DFT results

## Ge7Se12F4 (space group I-4), (001) surface
HSE06, as a correction to r2SCAN+rVV10 results
ionization energy of the lowest-energy surface (HSE06): 7.61 eV
EA (HSE06): 5.49 eV

## rhombohedral Na3C2As (space group No. 166)
r2SCAN results
lowest plasma frequency ωp along any direction: 0.14 eV
ωp (maximum over directions): 1.98 eV
plasma frequency ωp along a: 1.98 eV
plasma energy along the b direction: 1.98 eV
intraband plasma frequency for c-axis polarisation: 0.14 eV
rms Fermi velocity: 2.93 10⁵ m/s